Simulation summary

[GFN1-xTB (tight binding)] ordered Ge₀.₂₅Si₀.₇₅ (space group #156), -0.8% uniaxial strain along [0001]: E(ε) − E(0) = 0.661 meV per atom, applied uniaxial stress (σ > 0 for tension) = -1.182 GPa
[PET-MAD-S 1.6 (machine-learned potential)] ordered Sc₀.₈In₀.₂N (space group #71), +2.4% uniaxial strain along [001]: E(ε) − E(0) = 7.035 meV per atom, applied uniaxial stress (σ > 0 for tension) = 7.943 GPa
[PBE] wurtzite InAs (space group P63mc), -1.5% biaxial strain in the (0001) plane: E(ε) − E(0) = 5.124 meV per atom, mean in-plane normal stress in the tension-positive convention = -1.716 GPa
[MACE-MPA-0 (machine-learned potential)] CrTiN₂ (space group #123), +2.4% uniaxial strain along [001]: E(ε) − E(0) = 5.260 meV per atom, applied uniaxial stress (σ > 0 for tension) = 7.547 GPa
[PBEsol] Zr₃Ga₂ (space group #127), +1.5% biaxial strain in the (001) plane, other dimensions held (remark: doubtful): E(ε) − E(0) = 7.004 meV per atom
[PBEsol] stannite Cu₂ZnGeTe₄, +1.5% uniaxial strain along [001]: E(ε) − E(0) = 0.784 meV per atom, applied uniaxial stress (σ > 0 for tension) = 0.624 GPa
[MACE-MPA-0 (machine-learned potential)] ordered Cd₀.₂₅Zn₀.₇₅O (space group #156), -0.75% biaxial strain in the (0001) plane: E(ε) − E(0) = 0.786 meV per atom, mean in-plane normal stress in the tension-positive convention = -1.266 GPa
[PBE+D3(BJ)] beta-tin-type InSb (space group I-4m2), -0.8% biaxial strain in the (001) plane (remark: doubtful): E(ε) − E(0) = 1.718 meV per atom
[PET-OMat-S (machine-learned potential)] TaW₃C₂ (space group #194), -0.75% biaxial strain in the (10-10) plane: E(ε) − E(0) = 1.633 meV per atom, mean in-plane normal stress in the tension-positive convention = -2.805 GPa
[PET-OMAD-S (machine-learned potential)] Li8SiGeO8 (space group Amm2), +0.8% uniaxial strain along [010]: E(ε) − E(0) = 0.253 meV per atom, applied uniaxial stress (σ > 0 for tension) = 1.117 GPa
[PBEsol] Pt₃NiSi₄ (space group #36), -3% biaxial strain in the (001) plane (remark: doubtful): E(ε) − E(0) = 26.88 meV per atom
[EAM (force field)] η2-AlCu, +0.8% uniaxial strain along [100]: E(ε) − E(0) = 0.528 meV per atom, applied uniaxial stress (σ > 0 for tension) = 1.600 GPa
[AM05] ordered In₀.₅Ga₀.₅N (space group #156), -1.2% uniaxial strain along [0001]: E(ε) − E(0) = 1.572 meV per atom, applied uniaxial stress (σ > 0 for tension) = -3.047 GPa
[PET-OMat-S (machine-learned potential)] zinc-blende cadmium monosulfide (space group #216), -2% uniaxial strain along [001]: E(ε) − E(0) = 0.864 meV per atom, applied uniaxial stress (σ > 0 for tension) = -0.525 GPa
[PBEsol] Ga5AlN6 (space group P3m1), +2.4% biaxial strain in the (0001) plane: E(ε) − E(0) = 16.39 meV per atom, mean in-plane normal stress in the tension-positive convention = 9.515 GPa
[MACE-MPA-0 (machine-learned potential)] Nb₂TiVO₈ (space group #8), -2.4% biaxial strain in the (001) plane: E(ε) − E(0) = 12.47 meV per atom, mean in-plane normal stress in the tension-positive convention = -6.311 GPa